First-principles data

## C₁₂H₁₄MgN₄O₁₀ (P-1, triclinic)
r²SCAN+rVV10 results
m_e* at 15° from [110]: 1.8 m_e
m_e* at 18° from [1−10]: 9.6 m_e

## Rb₄RuO₄ (C2/m, monoclinic)
DFT (r2SCAN) results
absolute value of eQV_zz/h at the oxygen nucleus: 1.31 MHz
highest O NQR frequency: 0.392 MHz

## CsBe₂(HPO₄)(PO₄) (P-1, triclinic)
DFT (r2SCAN) results
bulk modulus B_0: 56 GPa

## Sc₃Pd₄Ga₂ (C2/m, monoclinic)
DFT (r2SCAN) results
perceptual lightness L*: 71
CIE a*: 9
color parameter b*: 1
C*_ab: 9

## Pb2As2S5 (P21)
DFT (r2SCAN) results
sulfur 3p occupation number per atom: 4.5
centre of gravity of the occupied S 3p states with respect to the top of the valence band: -2.33 eV

## Th3P4-type U₃Sb₄
r²SCAN+rVV10 results
occupied Sb 5p band center relative to the Fermi level: -2.43 eV

## Cs₃BrCl₂ (P-3m1, trigonal)
r²SCAN+rVV10 results
energy separation between the two highest valence bands: 0.00 eV

## CdTcO₄ (C2/c, monoclinic)
DFT (r2SCAN) results
max. atomic-sphere spin moment m_s: 0.39 μB

## LiPuCl₅ (C2/c, monoclinic)
r²SCAN+U results
magnetic moment at the Pu site: 3.86 μB

## Ag₂Ga₆Al (R3, rhombohedral)
DFT (r2SCAN) results
aluminum 3p occupation number per atom: 2.0
occupied Al 3p band center relative to the Fermi level: -4.29 eV

## SrCaInN (Cmcm, orthorhombic)
DFT (r2SCAN) results
Sr 4d partial density of states at the Fermi level per eV per Sr atom: 0.24
Ca 3d partial density of states at the Fermi level per eV per Ca atom: 0.048
In 5s partial density of states at the Fermi level per eV per In atom: 0.022
In 5p partial density of states at the Fermi level per eV per In atom: 0.63
N 2p partial density of states at the Fermi level per eV per N atom: 0.14

## YCu₂AlGe (I4mm, tetragonal)
DFT (r2SCAN) results
⟨q_Bader⟩(Y): 1.69 e
⟨q_Bader⟩(Cu): -0.83 e
⟨q_Bader⟩(Al): 1.18 e
⟨q_Bader⟩(Ge): -1.20 e